{"formula": "W(110) with adsorbed SiH2CH3", "xc": "rev-vdW-DF2", "minimum adsorbate–surface Si–W distance [Å]": 2.51, "minimum adsorbate–surface H–W distance [Å]": 1.83, "length of the C–H bond in the adsorbed state [Å]": 1.10, "length of the C–Si bond in the adsorbed state [Å]": 1.88, "longest silicon-hydrogen bond length in the adsorbate [Å]": 1.78}